Simulation summary

Q: What does HSE06 give for Sb-for-Si substitution at the TiSi2(311)/Si(111) interface, TiSi2 in the C54 phase (1.3×10¹⁴ per cm²) (remark: the contact is strongly strained; the reference site may not be converged; an idealized interface; the same calculation in r2SCAN failed its lab check)?
A: The segregation energy from bulk Si is -0.92 eV, the segregation energy E_seg referenced to C54-TiSi2 bulk (negative = favors interface) is -0.47 eV and the ΔE(Si → C54-TiSi2) for the dopant, bulk to bulk is -0.45 eV.

Task: estimate the r2SCAN result for Se substituting for Si at the NiSi2(001)/Si(001) interface (1.69×10¹⁴ per cm²) (remark: a lone dopant may differ; an idealized interface; this method failed its lab check).
Answer: segregation energy from bulk Si -0.40 eV, energy of segregation to the interface from within NiSi2 -0.72 eV, relative solute energy in bulk NiSi2 (solute in bulk Si taken as zero) 0.32 eV and Schottky barrier height change for electrons relative to the clean interface -0.03 eV

Q: What does HSE06 give for F as an interstitial at the interface of GeO2 on Ge(111) (1.79×10¹⁴ per cm²) (remark: another sort of site lies lower; a nearly equal site gives another shift; an idealized interface; this method failed its lab check)?
A: The segregation energy from bulk Ge is -0.80 eV.

Task: estimate the HSE06 result for Ge replacing Si at the interface between Si(001) and SiO2, dimer interface model (1.69×10¹⁴ per cm²) (remark: an idealized interface; this method failed its lab check).
Answer: segregation energy from bulk Si -0.06 eV and electron potential energy step due to the dopant, SiO2 side minus Si side -0.04 eV

Q: What does r2SCAN give for TiN(001) film on In0.5Ga0.5As(001) substrate, W on the Ti site at the interface (1.44×10¹⁴ per cm²) (remark: the contact is strongly strained; an idealized interface; this method failed its lab check on Si and Ge)?
A: The energy of segregation to the interface from within TiN is -0.48 eV.

Task: estimate the r2SCAN result for P in place of Ge at the interface of NiGe(010) on Ge(001) (0.78×10¹⁴ per cm²) (remark: the reference site may not be converged; an idealized interface; this method failed its lab check).
Answer: segregation energy from bulk Ge -1.12 eV and energy of segregation to the interface from within NiGe -0.26 eV

Task: estimate the r2SCAN result for interfacial gallium impurity on silicon lattice sites, CoSi2(001) on Si(001), sevenfold interface (0.84×10¹⁴ per cm²) (remark: another sort of site lies lower; a nearly equal site gives another shift; the contact is strongly strained; an idealized interface; this method failed its lab check).
Answer: segregation energy from bulk Si -0.47 eV and energy of segregation to the interface from within CoSi2 -0.43 eV

Task: estimate the r2SCAN result for Cu in an interfacial interstitial site of the Ge-on-Si0.25Ge0.75(001) heterostructure (0.79×10¹⁴ per cm²) (remark: another sort of site lies lower; the alloy is an ordered stand-in).
Answer: energy of segregation to the interface from within Si0.25Ge0.75 0.02 eV and segregation energy from bulk Ge -0.13 eV

Task: estimate the HSE06 result for Cl as an interstitial at the interface of NiGe(001) on Ge(001) (1.03×10¹⁴ per cm²) (remark: another sort of site lies lower; the contact is strongly strained; an idealized interface; the same calculation in r2SCAN failed its lab check).
Answer: segregation energy from bulk Ge -2.49 eV, energy of segregation to the interface from within NiGe -3.65 eV and relative solute energy in bulk NiGe (solute in bulk Ge taken as zero) 1.16 eV

Task: estimate the HSE06 result for As-for-Si substitution at the TiSi2(010)/Si(001) interface, TiSi2 in the C54 phase (1.35×10¹⁴ per cm²) (remark: the contact is strongly strained; an idealized interface; the same calculation in r2SCAN failed its lab check).
Answer: segregation energy from bulk Si -1.03 eV, segregation energy E_seg referenced to C54-TiSi2 bulk (negative = favors interface) -0.22 eV and ΔE(Si → C54-TiSi2) for the dopant, bulk to bulk -0.81 eV

Task: estimate the HSE06 result for GaAs on Ge(110) with Mg incorporated on Ge sites at the interface (1.46×10¹⁴ per cm²).
Answer: segregation energy from bulk Ge -0.42 eV

Q: What does r2SCAN give for platinum contact on GaN, Pt(001)/GaN(0001), with beryllium on the gallium site at the interface (1.42×10¹⁴ per cm²) (remark: the reference site may not be converged; a lone dopant may differ; an idealized interface; this method failed its lab check on Si and Ge)?
A: The energy of segregation to the interface from within GaN is -0.59 eV.